strontium copper cobalt silicide (Sr2CuCoSi2) (P-4m2, #115) by AM05 (remark: doubtful: it includes the strain energy of another functional's geometry) -> ΔEf -0.34 eV atom⁻¹
intermetallic LaZn2Al2 (I4/mmm, #139) by r2SCAN+rVV10 -> ΔEf -0.51 eV atom⁻¹
strontium aluminum arsenide (Sr3Al2As4) (C2/m, #12) by r2SCAN (remark: doubtful: it includes the strain energy of another functional's geometry) -> ΔEf -1.10 eV atom⁻¹
GaBP2 (R3m, #160) by rev-vdW-DF2 -> ΔEf -0.17 eV atom⁻¹
cesium aluminum telluride (CsAlTe2) (I4/mcm, #140) by SG4 -> ΔEf -0.71 eV atom⁻¹
intermetallic Pt2ZnCu5 (I4/mmm, #139) by vdW-DF-cx (remark: doubtful: it includes the strain energy of another functional's geometry) -> ΔEf -0.22 eV atom⁻¹
ordered Cd0.5Zn0.5PbSb2 (I-4, #82) by HSE06 -> ΔEf -0.01 eV atom⁻¹
Pb6SiO8 (F-43m) by WC -> ΔEf -1.45 eV atom⁻¹
H2AlBr5 (P1, #1) by rev-vdW-DF2 (remark: doubtful: it includes the strain energy of another functional's geometry) -> ΔEf -0.85 eV atom⁻¹
Sn3Pt2S8Se2 (P3m1) by optPBE-vdW -> ΔEf -0.45 eV atom⁻¹
Sc3Ga4Si2 (P-62m) by r2SCAN -> ΔEf -0.56 eV atom⁻¹
TiMo2RuN4 (P-3m1) by r2SCAN -> ΔEf -0.56 eV atom⁻¹
ThCr2Si2-type Co2ScSi2 by LDA -> ΔEf -0.90 eV atom⁻¹
intermetallic V6WSn (Pm-3, #200) by HSE06 -> ΔEf -0.07 eV atom⁻¹
ordered ScAl0.5Ga0.5 (P4/mmm, #123) by rev-vdW-DF2 -> ΔEf -0.53 eV atom⁻¹
FeKO6Cl (P312, #149) by HSE06 -> ΔEf -0.33 eV atom⁻¹